[transition-state theory on r2SCAN+rVV10] bare cubic TaN(100), distorted, reaction Hf(OiPr)4 → C12H27HfO4* + H* (by C-H scission, with the H going to the surface's N; Hf(OiPr)4 = tetraisopropoxohafnium), 1.54 nm² cell, gas at 10 Pa (remark: this method missed its lab check on sticking probabilities; a structure isn't fully relaxed; the ideal slab's distortion is peculiar to this cell; the product can fall back, so it assumes a further step that takes 1 s; with estimated vibrations): log10 of the net turnover frequency in s⁻¹ at 150 °C, neglecting competing reactions = -10.5, log10 of the net turnover frequency in s⁻¹ at 250 °C, neglecting competing reactions = -8.6, log10 of the net turnover frequency in s⁻¹ at 350 °C, neglecting competing reactions = -7.4, log10 of the net turnover frequency in s⁻¹ at 450 °C, neglecting competing reactions = -6.5
[transition-state theory on optB88-vdW//r2SCAN+rVV10] a-HfO2 with a surface OH coverage of 6.7 per nm², reaction O-[C3H9Si]* + HfCpCl3 → O-Hf(C5H5)Cl2* + [C3H9Si]Cl (HfCpCl3 = trichloro(cyclopentadienyl)hafnium) at a full inhibitor layer of (dimethylamino)trimethylsilane (bound by SiMe3(NMe2) + H* → SiC3H9* + C2H7N; 2.5 per nm²), 1.19 nm² cell, gas at 10 Pa (remark: not checked against measurements; one patch of a glass that a learned potential made; with estimated vibrations): log10 of the net turnover frequency in s⁻¹ at 150 °C, neglecting competing reactions = -20.6, log10 of the net turnover frequency in s⁻¹ at 250 °C, neglecting competing reactions = -17.3, log10 of the net turnover frequency in s⁻¹ at 350 °C, neglecting competing reactions = -15.0
[transition-state theory on rev-vdW-DF2//r2SCAN+rVV10] TiN(111), with a full layer of O in the places of the next N, and H on one O in three, reaction O-[C6H11]* + HfCl4 → O-HfCl3* + [C6H11]Cl at a full inhibitor layer of 3-hexyne (bound by hexyne + H* → C6H11*; 3.1 per nm²), 1.62 nm² cell, gas at 10 Pa (remark: not checked against measurements; from a constrained structure, not a true saddle; the final products' energy is unknown; with estimated vibrations): log10 of the net turnover frequency in s⁻¹ at 150 °C, neglecting competing reactions = -50.5, log10 of the net turnover frequency in s⁻¹ at 250 °C, neglecting competing reactions = -41.2, log10 of the net turnover frequency in s⁻¹ at 350 °C, neglecting competing reactions = -34.9
[transition-state theory on HSE06-D3(BJ)//r2SCAN+rVV10] amorphous Si3N4 with 4.3 NH2 and 4.3 NH per nm², carrying the product of Ru(PhEt)(Et-chd) → Ru(PhEt)* + Et-chd, reaction Ru(PhEt)* + H2 → Ru(PhEt)(H2) (which leaves the surface, with the co-reactant's H-H bond parted), 1.16 nm² cell, gas at 10 Pa (remark: not checked against measurements; a higher saddle may lie on the way; a lower path may exist; a spin crossing wasn't calculated; a structure isn't fully relaxed; an upper limit; includes a rearrangement of the surface; its edge-sharing tetrahedra may be unusually reactive; its electronic state is in doubt; one patch of a glass that a learned potential made; the final products' energy is unknown; the precursor's own reaction is doubtful; the reference surface relaxed to a lower form; the slab has a lower form; the surface rearranged as it relaxed): log10 of the net turnover frequency in s⁻¹ at 150 °C, neglecting competing reactions = -1.5, log10 of the net turnover frequency in s⁻¹ at 250 °C, neglecting competing reactions = -0.6, log10 of the net turnover frequency in s⁻¹ at 350 °C, neglecting competing reactions = 0.0, log10 of the net turnover frequency in s⁻¹ at 450 °C, neglecting competing reactions = 0.5
[transition-state theory on ωB97M-V//r2SCAN+rVV10] a-SiO2 with a surface OH coverage of 4.1 per nm², reaction C8H11O2Si* + H2O → C8H12O3Si + H* at a full inhibitor layer of trimethoxy(phenyl)silane (bound by SiPh(OMe)3 + H* → SiC8H11O2* + CH4O; 2.1 per nm²), 1.45 nm² cell, gas at 10 Pa (remark: r2SCAN+rVV10 missed its lab check on layers' densities and losses; a higher saddle may lie on the way; one patch of a glass that a learned potential made; the slab has a lower form): log10 of the net turnover frequency in s⁻¹ at 150 °C, neglecting competing reactions = -12.3, log10 of the net turnover frequency in s⁻¹ at 250 °C, neglecting competing reactions = -10.0, log10 of the net turnover frequency in s⁻¹ at 350 °C, neglecting competing reactions = -8.4, log10 of the net turnover frequency in s⁻¹ at 450 °C, neglecting competing reactions = -7.2
[transition-state theory on optB88-vdW//r2SCAN+rVV10] bare Cu(111) slab, reaction RuO4 → RuO3* + O* at a full inhibitor layer of butanethiol (bound by BuSH → C4H9S* + ½ H2; 6.1 per nm²), 1.48 nm² cell, gas at 10 Pa (remark: not checked against measurements; from a constrained structure, not a true saddle; includes a rearrangement of the surface; the adsorbed precursor is ionized, so this holds only at about one per cell; the inhibitors move aside, over an unknown barrier; the top may be a constrained point on the way into the layer; the top of the way in, as none of the reaction's own was located; with estimated vibrations): log10 of the net turnover frequency in s⁻¹ at 350 °C, neglecting competing reactions = -4.1
[transition-state theory on HSE06-D3(BJ)//r2SCAN+rVV10] wurtzite ZnO(0001) surface hydroxylated with 5.6 OH/nm² at bridging sites, reaction MoO2Cl2 → MoO2Cl* + Cl* at a full inhibitor layer of (dimethylamino)trimethylsilane (bound by SiMe3(NMe2) + H* → SiC3H9* + C2H7N; 2.8 per nm²), less one molecule per cell,, 1.44 nm² cell, gas at 10 Pa (remark: not checked against measurements; the polar slab has an unscreened field; the product can fall back, so it assumes a further step that takes 1 s; with estimated vibrations): log10 of the net turnover frequency in s⁻¹ at 250 °C, neglecting competing reactions = 3.9, log10 of the net turnover frequency in s⁻¹ at 400 °C, neglecting competing reactions = 3.3, log10 of the net turnover frequency in s⁻¹ at 550 °C, neglecting competing reactions = 2.9
[transition-state theory on optB88-vdW//r2SCAN+rVV10] wurtzite-type CoO(0001) surface with a bridging OH coverage of 5.7 nm⁻² (model of the native oxide of Co), reaction [C4H9S]* + Ru(tmm)(CO)3 → [C4H9S]Ru(tmm)(CO)2* + CO (Ru(tmm)(CO)3 = tricarbonyl(trimethylenemethane)ruthenium) at a full inhibitor layer of butanethiol (bound by BuSH + OH* → C4H9S* + H2O; 5.7 per nm²), 1.40 nm² cell, gas at 10 Pa (remark: not checked against measurements; from a constrained structure, not a true saddle; the final products' energy is unknown; this method nearly closes the oxide's gap; with estimated vibrations): log10 of the net turnover frequency in s⁻¹ at 150 °C, neglecting competing reactions = -74.1, log10 of the net turnover frequency in s⁻¹ at 250 °C, neglecting competing reactions = -60.0, log10 of the net turnover frequency in s⁻¹ at 350 °C, neglecting competing reactions = -50.5
[transition-state theory on rev-vdW-DF2//r2SCAN+rVV10] disordered RuO2 layer on Ru(0001), with 3.8 OH per nm² (a model of ruthenium's native oxide), reaction O-H* + Ru(EtCp)2 → O-Ru(EtCp)* + EtCpH (Ru(EtCp)2 = bis(ethylcyclopentadienyl)ruthenium) at a full inhibitor layer of pyridine (bound by pyridine → pyridine*; 1.9 per nm²), less one molecule per cell,, 1.57 nm² cell, gas at 10 Pa (remark: not checked against measurements; its electronic state is in doubt; one patch of a glass that a learned potential made; with estimated vibrations): log10 of the net turnover frequency in s⁻¹ at 150 °C, neglecting competing reactions = -10.8, log10 of the net turnover frequency in s⁻¹ at 250 °C, neglecting competing reactions = -8.1, log10 of the net turnover frequency in s⁻¹ at 350 °C, neglecting competing reactions = -6.9
[transition-state theory on rev-vdW-DF2//r2SCAN+rVV10] bare Ru(0001) slab, reaction Hf(NMe2)4 → C8H23HfN4* + H* (by C-H scission; Hf(NMe2)4 = tetrakis(dimethylamido)hafnium) at a full inhibitor layer of CF3C2H4SH (bound by CF3C2H4SH → C3H4SF3* + ½ H2; 5.7 per nm²), 1.57 nm² cell, gas at 10 Pa (remark: not checked against measurements; a surface atom is drawn up, over an unknown barrier; from a constrained structure, not a true saddle; the final products' energy is unknown; with estimated vibrations): log10 of the net turnover frequency in s⁻¹ at 150 °C, neglecting competing reactions = -69.4, log10 of the net turnover frequency in s⁻¹ at 250 °C, neglecting competing reactions = -57.4, log10 of the net turnover frequency in s⁻¹ at 350 °C, neglecting competing reactions = -49.2
[transition-state theory on rev-vdW-DF2//r2SCAN+rVV10] H-terminated 4H-SiC(0001) (one H per surface Si atom), reaction Si-H* + Ru(tmm)(CO)3 → Si-Ru(CO)3(tmm·H)* (Ru(tmm)(CO)3 = tricarbonyl(trimethylenemethane)ruthenium), 0.98 nm² cell, gas at 10 Pa (remark: this method missed its lab check on sticking probabilities; on the hexagonally stacked one of this polytype's two terraces; the product can fall back, so it assumes a further step that takes 1 s; with estimated vibrations): log10 of the net turnover frequency in s⁻¹ at 150 °C, neglecting competing reactions = -21.8, log10 of the net turnover frequency in s⁻¹ at 250 °C, neglecting competing reactions = -17.7, log10 of the net turnover frequency in s⁻¹ at 350 °C, neglecting competing reactions = -15.0, log10 of the net turnover frequency in s⁻¹ at 450 °C, neglecting competing reactions = -14.2
[transition-state theory on rev-vdW-DF2//r2SCAN+rVV10] bare W(110) slab, reaction [C4H9S]* + Hf(NMe2)4 → NMe2* + [C4H9S]Hf(NMe2)3 (Hf(NMe2)4 = tetrakis(dimethylamido)hafnium) at a full inhibitor layer of butanethiol (bound by BuSH → C4H9S* + ½ H2; 6.1 per nm²), less one molecule per cell,, 1.48 nm² cell, gas at 10 Pa (remark: not checked against measurements; from a constrained structure, not a true saddle; the final products' energy is unknown; the reference layer relaxed to a lower form; with estimated vibrations): log10 of the net turnover frequency in s⁻¹ at 150 °C, neglecting competing reactions = -68.6, log10 of the net turnover frequency in s⁻¹ at 250 °C, neglecting competing reactions = -56.8, log10 of the net turnover frequency in s⁻¹ at 350 °C, neglecting competing reactions = -48.8
[transition-state theory on optB88-vdW//r2SCAN+rVV10] a-Al2O3 with a surface OH coverage of 7.2 per nm², reaction O-H* + MoO2Cl2 → O-MoO2Cl* + HCl at a full inhibitor layer of (dimethylamino)dimethyl(octyl)silane (bound by SiMe2(nOct)(NMe2) + H* → SiC10H23* + C2H7N; 2.7 per nm²), 1.11 nm² cell, gas at 10 Pa (remark: not checked against measurements; an unconfirmed saddle; one patch of a glass that a learned potential made; the slab has a lower form; with estimated vibrations): log10 of the net turnover frequency in s⁻¹ at 250 °C, neglecting competing reactions = -8.6, log10 of the net turnover frequency in s⁻¹ at 400 °C, neglecting competing reactions = -7.1, log10 of the net turnover frequency in s⁻¹ at 550 °C, neglecting competing reactions = -6.1
[transition-state theory on r2SCAN+rVV10] bare Mo(110), reaction MoCl5 → MoCl4* + Cl* at a full inhibitor layer of butyltrihydroxysilane (bound by Si(nBu)(OH)3 → SiC4H11O3* + ½ H2; 5.2 per nm²), 1.54 nm² cell, gas at 10 Pa (remark: not checked against measurements; each molecule is taken to wait as the bound ion; from a constrained structure, not a true saddle; includes a rearrangement of the surface; other bonds change too; the adsorbed precursor is ionized, so this holds only at about one per cell; the inhibitors move aside, over an unknown barrier; the product can fall back, so it assumes a further step that takes 1 s; the reference layer relaxed to a lower form; the top may be a constrained point on the way into the layer; with estimated vibrations): log10 of the net turnover frequency in s⁻¹ at 250 °C, neglecting competing reactions = -17.9, log10 of the net turnover frequency in s⁻¹ at 400 °C, neglecting competing reactions = -15.1, log10 of the net turnover frequency in s⁻¹ at 550 °C, neglecting competing reactions = -14.9
[transition-state theory on optB88-vdW//r2SCAN+rVV10] hydroxylated monoclinic ZrO2(-111) with 4.5 bridging OH nm⁻², reaction O-H* + HfCp2Cl2 → O-Hf(C5H5)Cl2* + CpH (HfCp2Cl2 = dichlorobis(cyclopentadienyl)hafnium), 1.33 nm² cell, gas at 10 Pa (remark: r2SCAN+rVV10 missed its lab check on sticking probabilities; a higher saddle may lie on the way; a lower path may exist; includes a rearrangement of the surface; other bonds change too): log10 of the net turnover frequency in s⁻¹ at 150 °C, neglecting competing reactions = 2.1, log10 of the net turnover frequency in s⁻¹ at 250 °C, neglecting competing reactions = 3.8, log10 of the net turnover frequency in s⁻¹ at 350 °C, neglecting competing reactions = 3.6, log10 of the net turnover frequency in s⁻¹ at 450 °C, neglecting competing reactions = 3.2
[transition-state theory on rev-vdW-DF2//r2SCAN+rVV10] Si(100)-(2×1):Cl with one Cl per dimer atom, reaction MoOCl4 → MoOCl4 (which only trades Cl with the surface, and is left with no bond to it), 1.18 nm² cell, gas at 10 Pa (remark: this method missed its lab check on sticking probabilities; a product has no bond to the surface, and might desorb; the product can fall back, so it assumes a further step that takes 1 s; the saddle covers only part of the step): log10 of the net turnover frequency in s⁻¹ at 150 °C, neglecting competing reactions = -10.4, log10 of the net turnover frequency in s⁻¹ at 250 °C, neglecting competing reactions = -10.8, log10 of the net turnover frequency in s⁻¹ at 350 °C, neglecting competing reactions = -11.1, log10 of the net turnover frequency in s⁻¹ at 450 °C, neglecting competing reactions = -11.2
[transition-state theory on r2SCAN+rVV10] bare Pt(111) slab, reaction [C4H9O3P]H* + HfCl4 → [C4H9O3P]HfCl3* + HCl at a full inhibitor layer of butylphosphonic acid (bound by BuPO3H2 → PC4H10O3* + ½ H2; 4.8 per nm²), 1.67 nm² cell, gas at 10 Pa (remark: not checked against measurements; from a constrained structure, not a true saddle; with estimated vibrations): log10 of the net turnover frequency in s⁻¹ at 150 °C, neglecting competing reactions = 2.1, log10 of the net turnover frequency in s⁻¹ at 250 °C, neglecting competing reactions = 1.7, log10 of the net turnover frequency in s⁻¹ at 350 °C, neglecting competing reactions = 1.4
[transition-state theory on r2SCAN+rVV10] amorphous WO3 with 4.1 OH per nm² (a model of tungsten's native oxide), carrying the product of O-H* + Ru(EtCp)(NC4H4) → O-Ru(EtCp)* + pyrrole, reaction Ru(EtCp)* + H2 → RuH* + EtCpH, 1.46 nm² cell, gas at 10 Pa (remark: not checked against measurements; a lower path may exist; a structure isn't fully relaxed; includes a rearrangement of the surface; one patch of a glass that a learned potential made; the product can fall back, so it assumes a further step that takes 1 s; the reference surface relaxed to a lower form; with estimated vibrations): log10 of the net turnover frequency in s⁻¹ at 150 °C, neglecting competing reactions = -15.8, log10 of the net turnover frequency in s⁻¹ at 250 °C, neglecting competing reactions = -14.9, log10 of the net turnover frequency in s⁻¹ at 350 °C, neglecting competing reactions = -14.4, log10 of the net turnover frequency in s⁻¹ at 450 °C, neglecting competing reactions = -14.0
[transition-state theory on rev-vdW-DF2//r2SCAN+rVV10] amorphous MoO3, OH coverage 4.1 nm⁻² (native MoOx model), reaction MoCl5 → MoCl4* + Cl* at a full inhibitor layer of acetic acid (bound by AcOH + OH* → C2H3O2* + H2O; 4.1 per nm²), less one molecule per cell,, 1.46 nm² cell, gas at 10 Pa (remark: not checked against measurements; a product has no bond to the surface, and might desorb; a structure isn't fully relaxed; from a constrained structure, not a true saddle; may be too low, as electrons probably enter the slab's coarsely sampled conduction band; one patch of a glass that a learned potential made; the product can fall back, so it assumes a further step that takes 1 s; the reference layer relaxed to a lower form; with estimated vibrations): log10 of the net turnover frequency in s⁻¹ at 250 °C, neglecting competing reactions = -2.3, log10 of the net turnover frequency in s⁻¹ at 400 °C, neglecting competing reactions = -4.8, log10 of the net turnover frequency in s⁻¹ at 550 °C, neglecting competing reactions = -6.4
[transition-state theory on optB88-vdW//r2SCAN+rVV10] (0001) facet of hexagonal La2O3 bearing 10.0 hydroxyl (OH) groups per square nanometer, reaction MoO2Cl2 → MoO2Cl* + Cl* at a full inhibitor layer of butanethiol (bound by BuSH + OH* → C4H9S* + H2O; 5.8 per nm²), less one molecule per cell,, 1.20 nm² cell, gas at 10 Pa (remark: not checked against measurements; from a constrained structure, not a true saddle; in the adsorbed product the ligand only bridges to the surface; the product can fall back, so it assumes a further step that takes 1 s; the slab has a lower form; the surface has many forms, and lower ones may exist; the top may be a constrained point on the way into the layer; the top of the way in, as none of the reaction's own was located; with estimated vibrations): log10 of the net turnover frequency in s⁻¹ at 250 °C, neglecting competing reactions = -7.1, log10 of the net turnover frequency in s⁻¹ at 400 °C, neglecting competing reactions = -8.8, log10 of the net turnover frequency in s⁻¹ at 550 °C, neglecting competing reactions = -9.8
[transition-state theory on r2SCAN+rVV10] pristine TiC(100), reaction Ru(tmm)(CO)3 → Ru(tmm)(CO)2* + CO* (Ru(tmm)(CO)3 = tricarbonyl(trimethylenemethane)ruthenium) at a full inhibitor layer of butanethiol (bound by BuSH → C4H9S* + H*; 2.5 per nm²), 1.21 nm² cell, gas at 10 Pa (remark: not checked against measurements; an unconfirmed saddle; the product can fall back, so it assumes a further step that takes 1 s; with estimated vibrations): log10 of the net turnover frequency in s⁻¹ at 150 °C, neglecting competing reactions = -10.1, log10 of the net turnover frequency in s⁻¹ at 250 °C, neglecting competing reactions = -11.1, log10 of the net turnover frequency in s⁻¹ at 350 °C, neglecting competing reactions = -11.7
[transition-state theory on optB88-vdW//r2SCAN+rVV10] H/Si0.5Ge0.5(100)-(2×1) (two H per dimer, one on each atom), reaction Ge-H* + Si3H8 → Ge-SiH2(SiH3)* + SiH4, 1.22 nm² cell, gas at 10 Pa (remark: r2SCAN+rVV10 missed its lab check on sticking probabilities; one random arrangement of the alloy; with estimated vibrations): log10 of the net turnover frequency in s⁻¹ at 150 °C, neglecting competing reactions = -16.4, log10 of the net turnover frequency in s⁻¹ at 250 °C, neglecting competing reactions = -13.3, log10 of the net turnover frequency in s⁻¹ at 350 °C, neglecting competing reactions = -11.2, log10 of the net turnover frequency in s⁻¹ at 450 °C, neglecting competing reactions = -9.7